{"compound": "Sn4ZrHfS12", "system": "sheet", "method": "HSEsol", "remark": "doubtful: it includes the strain energy of another functional's geometry", "alloy formation energy referenced to the corresponding HfSn2S6 and ZrSn2S6 sheets [meV per atom]": 0.035}